First-principles data

| compound | symmetry | functional | result |
|---|---|---|---|
| Sr2ScPt3Ge4 (strontium scandium platinum germanide) | No. 115 | DFT-r2SCAN | plasma frequency 3.99 eV; rms Fermi velocity 5.26 ×10⁵ m/s; resistivity times mean free path 17.2 ×10⁻¹⁶ Ω m²; lowest plasma frequency 2.84 eV; highest plasma frequency 4.45 eV; resistivity times mean free path along best axis 13.8 ×10⁻¹⁶ Ω m² |
| C18H14N4 | P-1 | r2SCAN+rVV10 | elastic constant (C11) 25.5 GPa; elastic constant (C12) 14.5 GPa; elastic constant (C13) 16.6 GPa; elastic constant (C22) 18.6 GPa; elastic constant (C23) 12.5 GPa; elastic constant (C33) 26.7 GPa |